DFT results

[DFT (PBEsol)] Ta3Nb2W [Cmmm]: mean density of states in a window of roughly ±0.2 eV centred on EF = 1.154 states/eV per atom
[r2SCAN meta-GGA] Ta4TiW5 [P4/mmm]: mean density of states in a window of roughly ±0.2 eV centred on EF = 0.896 states/eV per atom
[HSE06 hybrid DFT] Sn2SiC [P3m1], -1% uniaxial strain along [0001]: mean density of states in a window of roughly ±0.2 eV centred on EF = 0.077 states/eV per atom, ΔE vs. the undeformed cell = 1.292 meV atom⁻¹, longitudinal stress in uniaxial tension (+) or compression (−) = -1.939 GPa
[r2SCAN meta-GGA] VW3 [P4/mmm]: mean density of states in a window of roughly ±0.2 eV centred on EF = 0.357 states/eV per atom, average Fermi velocity = 7.244 10⁵ m/s, directionally averaged bare plasma frequency = 6.465 eV, Drude ħω_p (ab-plane component) = 6.398 eV, intraband plasma frequency ωp (E ∥ c) = 6.597 eV, ⟨ρλ⟩ (orientational average) = 10.56 10⁻¹⁶ Ω m²